Calculated properties

DFT (r2SCAN) run on C4Nb5Ti [#12] finished: shear modulus = 115 GPa, Young modulus = 296 GPa
DFT (r2SCAN) run on GaO3Si [#162] finished: shear modulus = 79.6 GPa, Young modulus = 205 GPa
DFT (r2SCAN) run on CdCsLuTe3 [#63] finished: shear modulus = 13 GPa, Young modulus = 32 GPa
DFT (r2SCAN) run on beta-CN2Sr finished: shear modulus = 13 GPa, Young modulus = 36 GPa
r2SCAN+U run on Ba3CrO6 [#36] finished: shear modulus = 16 GPa, Young modulus = 41 GPa
r2SCAN+rVV10 run on AlSbTeZn [#160] finished: shear modulus = 29 GPa, Young modulus = 73.5 GPa
DFT (r2SCAN) run on MgZrO3 [R-3] finished: shear modulus = 77 GPa, Young modulus = 198 GPa
r2SCAN+rVV10 run on CsO6PrTe2 [#164] finished: shear modulus = 9.8 GPa, Young modulus = 26.7 GPa
r2SCAN+U run on Ba3O7V2 [#139] finished: shear modulus = 61 GPa, Young modulus = 155 GPa
r2SCAN+rVV10 run on BiRbZn [#194] finished: shear modulus = 17 GPa, Young modulus = 41 GPa
r2SCAN+U run on KMn3O6 [#12] finished: shear modulus = 35 GPa, Young modulus = 90 GPa
r2SCAN+U run on BaCoO6Te [#149] finished: shear modulus = 46 GPa, Young modulus = 120 GPa
DFT (r2SCAN) run on CuNiTi [#107] finished: shear modulus = 67 GPa, Young modulus = 178 GPa
DFT (r2SCAN) run on CaGe2La [#38] finished: shear modulus = 40 GPa, Young modulus = 97 GPa
r2SCAN+rVV10 run on Bi2O2S [#58] finished: shear modulus = 26 GPa, Young modulus = 69 GPa
DFT (r2SCAN) run on Ca2GeIr2 [#71] finished: shear modulus = 44 GPa, Young modulus = 116 GPa
DFT (r2SCAN) run on Ni2ScSi3 [#139] finished: shear modulus = 83 GPa, Young modulus = 211 GPa
DFT (r2SCAN) run on Cu2In2Sr [#12] finished: shear modulus = 23 GPa, Young modulus = 60 GPa
r2SCAN+rVV10 run on ordered GeTe0.5Se0.5 [#166] finished: shear modulus = 49 GPa, Young modulus = 114 GPa
DFT (r2SCAN) run on Ba3O7RuSn [#63] finished: shear modulus = 63 GPa, Young modulus = 163 GPa
DFT (r2SCAN) run on CdCu6O8 [#225] finished: shear modulus = 44 GPa, Young modulus = 119 GPa
DFT (r2SCAN) run on Ca2GePt2 [#15] finished: shear modulus = 38 GPa, Young modulus = 100 GPa
DFT (r2SCAN) run on CuNZr3 [#63] finished: shear modulus = 74.5 GPa, Young modulus = 192 GPa
DFT (r2SCAN) run on V5Se8 [C2/m] finished: shear modulus = 43 GPa, Young modulus = 105 GPa